Simulation summary

At the r2SCAN + SOC level, hole carriers in La2YInO6 (P2_1/c) shows a Seebeck coefficient at 600 K (doping 1e+18 per cm³) of 769 μV/K, a Seebeck coefficient at 600 K (doping 1e+19 per cm³) of 571 μV/K, a Seebeck coefficient at 600 K (doping 1e+20 per cm³) of 375 μV/K and a Seebeck coefficient at 600 K (doping 1e+21 per cm³) of 190 μV/K. According to HSE06 + SOC, CB electrons in CsNa3P4O12·4H2O (Imm2) has a Seebeck coefficient at 600 K (doping 1e+18 per cm³) of -502 μV/K, a Seebeck coefficient at 600 K (doping 1e+19 per cm³) of -306 μV/K and a Seebeck coefficient at 600 K (doping 1e+20 per cm³) of -130 μV/K. According to r2SCAN + SOC, hole carriers in strontium zinc oxide (Pnma) has a Seebeck coefficient at 600 K (doping 1e+18 per cm³) of 767 μV/K, a Seebeck coefficient at 600 K (doping 1e+19 per cm³) of 569 μV/K, a Seebeck coefficient at 600 K (doping 1e+20 per cm³) of 370 μV/K and a Seebeck coefficient at 600 K (doping 1e+21 per cm³) of 176 μV/K. At the r2SCAN + SOC level, CB electrons in potassium beryllium phosphate (Pna2_1) shows a Seebeck coefficient at 600 K (doping 1e+18 per cm³) of -508 μV/K, a Seebeck coefficient at 600 K (doping 1e+19 per cm³) of -312 μV/K and a Seebeck coefficient at 600 K (doping 1e+20 per cm³) of -134 μV/K. At the r2SCAN + SOC level, hole carriers in ScSnNbO6 (P4_2nm) shows a Seebeck coefficient at 600 K (doping 1e+18 per cm³) of 662 μV/K, a Seebeck coefficient at 600 K (doping 1e+19 per cm³) of 464 μV/K, a Seebeck coefficient at 600 K (doping 1e+20 per cm³) of 270 μV/K and a Seebeck coefficient at 600 K (doping 1e+21 per cm³) of 101 μV/K. According to HSE06 + SOC, electrons in Li3PS4 (Pmn21) has a Seebeck coefficient at 600 K (doping 1e+18 per cm³) of -683 μV/K, a Seebeck coefficient at 600 K (doping 1e+19 per cm³) of -485 μV/K, a Seebeck coefficient at 600 K (doping 1e+20 per cm³) of -290 μV/K and a Seebeck coefficient at 600 K (doping 1e+21 per cm³) of -108 μV/K. According to HSE06, hole carriers in β-La2WO6 (P2_12_12_1) (remark: The holes are so heavy that they may hop rather than move in bands, which the calculation assumes) has a Seebeck coefficient at 600 K (doping 1e+18 per cm³) of 781 μV/K, a Seebeck coefficient at 600 K (doping 1e+19 per cm³) of 582 μV/K, a Seebeck coefficient at 600 K (doping 1e+20 per cm³) of 384 μV/K and a Seebeck coefficient at 600 K (doping 1e+21 per cm³) of 186 μV/K. At the HSE06 + SOC level, CB electrons in rhombohedral lanthanum aluminate shows a Seebeck coefficient at 600 K (doping 1e+18 per cm³) of -572 μV/K, a Seebeck coefficient at 600 K (doping 1e+19 per cm³) of -375 μV/K, a Seebeck coefficient at 600 K (doping 1e+20 per cm³) of -187 μV/K and a Seebeck coefficient at 600 K (doping 1e+21 per cm³) of -52 μV/K. According to r2SCAN + SOC, hole carriers in Al2GeO4F2 (Pnma) has a Seebeck coefficient at 600 K (doping 1e+18 per cm³) of 717 μV/K, a Seebeck coefficient at 600 K (doping 1e+19 per cm³) of 518 μV/K, a Seebeck coefficient at 600 K (doping 1e+20 per cm³) of 322 μV/K and a Seebeck coefficient at 600 K (doping 1e+21 per cm³) of 142 μV/K. At the HSE06 + SOC level, CB electrons in silver hexafluorogermanate (P2_1/c) shows a Seebeck coefficient at 600 K (doping 1e+18 per cm³) of -502 μV/K, a Seebeck coefficient at 600 K (doping 1e+19 per cm³) of -307 μV/K and a Seebeck coefficient at 600 K (doping 1e+20 per cm³) of -130 μV/K. At the HSE06 + SOC level, electrons in Cd2ZnSe3 (Imm2) shows a Seebeck coefficient at 600 K (doping 1e+18 per cm³) of -314 μV/K, a Seebeck coefficient at 600 K (doping 1e+19 per cm³) of -139 μV/K and a Seebeck coefficient at 600 K (doping 1e+20 per cm³) of -42 μV/K. According to HSE06 + SOC, CB electrons in CaGa2As2 (R-3m) has a Seebeck coefficient at 600 K (doping 1e+18 per cm³) of -376 μV/K, a Seebeck coefficient at 600 K (doping 1e+19 per cm³) of -316 μV/K, a Seebeck coefficient at 600 K (doping 1e+20 per cm³) of -157 μV/K and a Seebeck coefficient at 600 K (doping 1e+21 per cm³) of -74 μV/K.